{"compound": "CrFeHgZn", "space_group": "P4mm", "system": "at 6 GPa", "method": "DFT-PBEsol", "remark": "not the ground state", "a-axis lattice constant [Å]": 3.067, "cell parameter along the c axis [Å]": 5.962, "theoretical density [g cm⁻³]": 11.07, "nearest-neighbor distance averaged over all atoms [Å]": 2.576, "shortest center-to-vertex distance in the Fe coordination polyhedron [Å]": 2.505, "longest Fe bond length in the first coordination shell [Å]": 2.722}
{"compound": "tin monocarbide (SnC)", "space_group": "P63mc", "method": "RPBE", "cell volume per atom [Å^3/atom]": 17}
{"compound": "NbWRh3Co3", "space_group": "P-4m2", "method": "DFT-PBE", "density of states within about 0.2 eV of the Fermi energy [states/eV per atom]": 0.816, "spin polarisation near the Fermi level [%]": 9.73, "highest spin magnetic moment among all atomic sites [Bohr magnetons]": 0.326}
{"compound": "N2TaW", "space_group": "Imm2", "method": "DFT (LDA)", "calculated energy gap [eV]": 0.0}